DFT results

Crystal & Symmetry & Method & Calculated E_g [eV] & expt. \\
\hline
Al2GaSb3 & Imm2, No. 44 & HSE06 with spin-orbit coupling & 1.25 & - \\
O6Sn2SrZn & P42/nmc, No. 137 & HSE06 hybrid DFT & 3.13 & - \\
NaS7W3 & P1, No. 1 & HSE06 hybrid DFT & 2.34 & - \\
BaTe3O9 & P21/m & HSE06 hybrid DFT & 3.44 & - \\
HfK2O4 & C2/c, No. 15 & HSE06 hybrid DFT & 5.42 & - \\
SrCu2O2 & Immm & r2SCAN meta-GGA & 1.34 & SrCu2O2 (I41/amd): band gap = 3.3 eV (298 K) \\
C8Sc3Ti13 & Pm-3m, No. 221 & r2SCAN meta-GGA & 0.00 & - \\
Sb2Sn3Te3 & R3m, No. 160 & HSE06 hybrid DFT & 0.27 & - \\